We ran rev-vdW-DF2 on CH₂C(O)CHCC(C)CC/Ru(101̄1) and found that its net Bader charge of the adsorbate is -2.04 e, its work function shift on adsorption at 1 adsorbate per 0.93 nm² is -0.40 eV and its harmonic ν_max of the adsorbate is 3072 1/cm.
When a Ga atom (bonded to 4 O; 2.77 Å from the defect) at interstitial H (charge +1; as a hydroxyl; nearest metals Ga at 2.5 Å, Ga at 2.7 Å, Ga at 2.8 Å, Ga at 2.8 Å and Ga at 2.8 Å) in amorphous Ga₂O₃ is calculated with r2SCAN (remark: not checked against measurements; a learned potential made the glass; without the cell's charged background, about 0.2 eV higher per unit of positive charge; with the core hole its sign may differ), the initial-state ΔBE(Ga 1s) vs. the Ga mean in the defect-free film is 0.15 eV and the initial-state Ga 1s core-level binding energy shift relative to the same atom in the defect-free structure is 0.08 eV.
We ran CCSD(T)//ωB97X-D3(BJ) on the gas-phase dissociation AsCl2(SMe) → AsCl(SMe) + Cl (remark: not checked against measurements) and found that its bond dissociation energy D_0 is 3.17 eV.
When an In atom (bonded to 6 O; 3.62 Å from the defect) at an O vacancy holding one H (charge -1; as H on metal; the missing O was bonded to 3 In and 1 Ga; nearest metals Ga at 1.4 Å, In at 2.0 Å, In at 2.5 Å, In at 3.6 Å and Ga at 3.9 Å) in amorphous indium gallium zinc oxide with an atomic ratio of In:Ga:Zn = 3:1:1 is calculated with LAK on r2SCAN geometries (remark: such values missed their lab check, which had only other elements; a learned potential made the glass; metals trap two of the electrons, and in HSE06 such forms are almost never as stable as charge +1), the ¹¹⁵In nuclear quadrupole coupling constant (C_Q) is -108 MHz.
We ran LAK on r2SCAN geometries on InGaZnO₄ (space group R3m) doped with 3.1×10²¹ cm⁻³ Si on 25% of the Zn sites (Ga and Zn ordered into separate layers, periodic impurities in the neutral charge state, lattice vectors from r2SCAN before doping, SOC off) (remark: the same calculation in HSE06 missed its lab check) and found that its optical effective mass of electrons m*_opt is 0.861 m_0 and its unscreened plasma frequency is 3.13 eV.
When the reaction [C2H3O2]* + HfI4 → I* + [C2H3O2]HfI3 at a full inhibitor layer of acetic acid (bound by AcOH + OH* → C2H3O2* + H2O; 3.4 per nm²) on non-crystalline SiO₂ with 4.1 surface OH groups per square nanometer (1.45 nm² periodic slab, gas held at 10 Pa) is calculated with transition-state theory on rev-vdW-DF2//r2SCAN+rVV10 (remark: not checked against measurements; one patch of a glass that a learned potential made; the slab has a lower form; with estimated vibrations), the base-10 logarithm of the per-site net rate in s⁻¹ at 150 °C, assuming no competing reactions is -9.1, the base-10 logarithm of the per-site net rate in s⁻¹ at 250 °C, assuming no competing reactions is -7.2 and the base-10 logarithm of the per-site net rate in s⁻¹ at 350 °C, assuming no competing reactions is -6.2.
When the Cl-loss channel forming Al(NCO)⁻ in DEA to gaseous AlCl(NCO) is calculated with B2GP-PLYP-D3(BJ)//ωB97X-D3(BJ) (remark: not checked against measurements), the 0 K thermochemical limit for the reaction is 2.87 eV.
When the gas-phase reaction GeMe3(OtBu) → GeMe2(OtBu) + Me is calculated with ωB97M-V//PBE0-D3(BJ), the DH_298 (bond dissociation enthalpy) is 332.3 kJ mol⁻¹, the Gibbs energy change on reaction at 298 K and 1 bar is 282 kJ mol⁻¹, the Gibbs energy change on reaction at 500 K and 1 bar is 248 kJ mol⁻¹ and the Gibbs energy change on reaction at 700 K and 1 bar is 215 kJ mol⁻¹.
We ran a collision-limit estimate on ωB97M-V//PBE0-D3(BJ) on the gas-phase reaction ZrMe(NMe2)3 → ZrMe(NMe2)2 + NMe2 (remark: not checked against measurements) and found that its upper bound on log10(k∞/s⁻¹) at 200 °C is -21.6, its upper bound on log10(k∞/s⁻¹) at 300 °C is -14.3 and its upper bound on log10(k∞/s⁻¹) at 400 °C is -9.2.
When HfO₂ with the monoclinic P21/c structure, La acceptors on 6.25% of the cation sublattice, O-site vacancies (1.56%) providing charge compensation (film constrained in plane to the (001) net of the polar phase, biaxially strained by -1%, own lowest-energy orientation, alloy modeled by one Hf₃₀La₂O₆₃ SQS) is calculated with r2SCAN+rVV10, the density is 10.090 g/cm^3 and the effective polar vibrational mode frequency is 341 1/cm.
We ran PBE0-D3(BJ) on r2SCAN+rVV10 geometries on the reaction Si-O + HF → Si-F + H-O of one molecule with one Si-O bond in fluorosilicate glass (SiOF) with 7% F (modelled as Si36F8O68) (at one 1.63 Å bond picked for a low transition state, with the attacked Si bonded to 4 O, and the leaving O to 2 Si at an angle of 132° to the bond) (remark: the glass is a bond-switching model; the highest of 2 saddles) and found that its calculated electronic gap of the cell at k = 0 in the transition state (TS) is 8.37 eV.
We ran HSE06 on r2SCAN geometries on an In atom (neighbours O at 2.09, 2.10, 2.12, 2.14 and 2.18 Å; nearest metal Zn at 2.94 Å; 5.31 Å from the defect) at an O vacancy holding one H (charge 0; as H on metal; the missing O was bonded to 3 In and 1 Zn; nearest metals In at 1.8 Å, Zn at 2.2 Å, In at 2.5 Å, In at 2.7 Å and In at 2.8 Å) in low-density amorphous structure of InGaZnO₄ at 5.53 grams per cubic centimetre (remark: not checked against measurements; a learned potential made the glass; it may ionize in a larger cell; this method's Ga and In couplings were 30 to 70% too small in two measured radicals; the isotropic part lacks core polarization; this form is never the stable one in HSE06) and found that its isotropic hyperfine constant A_iso of ¹¹⁵In is 131 MHz, its A_min(¹¹⁵In) (hyperfine principal value of smallest magnitude) is 127 MHz, its A_mid(¹¹⁵In) (hyperfine principal value of intermediate magnitude) is 127 MHz and its A_max(¹¹⁵In) (hyperfine principal value of largest magnitude) is 140 MHz.